Simulation summary

## Heusler ScCu$_{2}$Ga, at the r2SCAN equilibrium geometry
PBEsol results
resistivity–mean free path product, constant-λ approximation: 12.7 ×10⁻¹⁶ Ω m²

## gas-phase dissociation Ir(cod)⁺ → Ir⁺ + cod, cod: 1,5-cyclooctadiene
ωB97M-V//ωB97X-D3(BJ) results
remark: not checked against measurements; far from the other functionals; includes a large, rough spin-orbit shift; a ground state's spin is unsure
dissociation energy at 0 K: 6.00 eV

## Ti$_{3}$Pt$_{5}$ (space group No. 72), r²SCAN meta-GGA geometry, axes labelled b, c, a from longest to shortest
PBEsol + Boltzmann transport with a constant mean free path results
remark: the same calculation in r2SCAN missed its lab check
Hall carrier concentration n$_{H}$ at 295 K (from the magnitude of the mean R$_{H}$): 3.59 ×10²² cm⁻³
carrier Hall mobility normalised to a mean free path of 1 nm at 295 K: 0.828 cm2/V·s

## gaseous n-C4H10, name: butane
binary-encounter-Bethe (BEB) theory on Hartree-Fock orbitals with an ωB97M-V threshold results
remark: not checked against measurements
electron-impact total ionization cross section (TICS) at 12 eV: 0.129 Å²
electron-impact total ionization cross section (TICS) at 15 eV: 1.07 Å²
electron-impact total ionization cross section (TICS) at 20 eV: 3.60 Å²
electron-impact total ionization cross section (TICS) at 30 eV: 7.43 Å²
electron-impact total ionization cross section (TICS) at 50 eV: 10.6 Å²
electron-impact total ionization cross section (TICS) at 70 eV: 11.3 Å²

## transition state of the gas-phase ligand exchange Cu(iPr-amd) + Al(CH3)3 → Cu(CH3) + Al(iPr-amd)(CH3)2, singlet path, step 2 of 2; iPr-amd: N,N'-diisopropylacetamidinate
ωB97X-D3(BJ) results
interatomic distance R(Cu-N) for the bond cleaved during the reaction: 2.75 Å
MBO(Cu–N) for the bond broken during the reaction: 0.03
interatomic distance R(Al-C) for the bond cleaved during the reaction: 2.41 Å
MBO(Al–C) for the bond broken during the reaction: 0.41
d(Cu–C) for the bond formed by the reaction: 2.01 Å
Mayer bond order for the copper–carbon bond established in the course of the reaction: 0.73

## zinc-blende GaAs (space group F-43m), Ga on As's site, charge -2, atom: Ga with 4 Ga at 2.36 Å, part of the defect
PBEsol ΔSCF on r²SCAN geometries results
remark: such values missed their lab check, which had only other elements; one k-point can split like atoms by about 0.3 eV
E$_{B}$(Ga 2p) − E$_{B}$(Ga 2p, perfect crystal): -2.00 eV

## elementary step MoF$_{6}$* → MoF$_{5}$* + F* on NH-covered Mo(110) with 5.3 preadsorbed NH per nm², supercell area of 1.12 nm²
harmonic transition-state theory on r²SCAN+rVV10//rev-vdW-DF2 results
remark: the same calculation in rev-vdW-DF2 missed its lab check on clean surfaces' barriers; the layer rearranges into a higher form than its reference, and a lower one may exist; any barrier to entering the layer is left out; DFT didn't follow the whole path; the saddle is mainly another motion than the bond's breaking; may be too fast, as any rise to the separated fragments isn't counted
log10(reaction probability per collision from the gas) at 300 °C, site blocking by the layer ignored: 0.0

## aqueous conversion of [FeCl2(OH)(H2O)2] (distorted trigonal bipyramidal, sextet) to [FeCl2(OH)(H2O)] (tetrahedral, sextet), water in the balanced reaction taken as liquid
PBE0-D3(BJ)/SMD//B3LYP-D4 with no outer waters results
remark: not checked against measurements
ΔG° at 25 °C: -3.0 kJ mol⁻¹

## α-cristobalite SiO$_{2}$(101) with OSiMe3 and OH coverages of 2.4 and 2.4 nm⁻², O atom (in OH; bonded to H, and to C of the surface; accepting an H bond from O, donating an H bond to O) of reacted H2O2 (split into CH4O (with CH3 from the slab, with no bond to the surface) and OH (on Si)), surface coverage 0.61 nm⁻²
r²SCAN on r²SCAN+rVV10 geometries results
remark: one of several forms of this termination; other products may be lower
ground-state Bader charge of O: -1.20 e
Bader charge on O in the core-hole state, including the charge of the hole: -0.72 e
increase in the adsorbate's Bader electron population with the core hole (an overestimate of the charge transfer): 0.33

## Mg ad-cluster of 4 atoms on Si(111) with full H termination, one H to each top Si atom, unreacted with the surface
r²SCAN+rVV10 results
remark: this method missed its lab check; a larger cell may hold a lower, longer shape; rests on an intact structure that is metastable against reacting with the surface
energy of the heaped or upright form less the flat-lying form: -0.42 eV

## bare Ru(0001), reaction AlEt3 → AlC4H9* + C2H5* + H* (in which further bonds part too; AlEt3 = triethylaluminium), 1.01 nm² cell
RPBE//r²SCAN+rVV10 results
remark: not checked against measurements
final-state energy with products adsorbed, relative to reactants at infinite separation: -0.82 eV

## gas-phase reaction AsEtCl2 → AsCl2 + Et
a collision-limit estimate on ωB97M(2)//PBE0-D3(BJ) results
remark: not checked against measurements
log10 of the upper-bound first-order rate constant (s⁻¹) in the high-pressure limit at 200 °C: -9.1
log10 of the upper-bound first-order rate constant (s⁻¹) in the high-pressure limit at 300 °C: -4.1
log10 of the upper-bound first-order rate constant (s⁻¹) in the high-pressure limit at 400 °C: -0.6